Compound, Space group, Method, Energy of mixing from SiGe and SiC in the Imm2 structure [meV/atom]
Si₆Ge₅C, "C2, #5", PET-OMat-S (machine-learned potential), 49.50